First-principles data

## PuPdCl6 (C2/m, monoclinic)
r2SCAN+rVV10 results
magnitude of the Pu spin magnetic moment with spin-orbit coupling: 3.75 Bohr magnetons

## RhBaSiN (P4/nmm, tetragonal)
DFT (r2SCAN) results
average net Bader charge per Ba atom: 1.43 e
average net Bader charge per Rh atom: -1.02 e
average net Bader charge per Si atom: 1.62 e
average net Bader charge per N atom: -2.03 e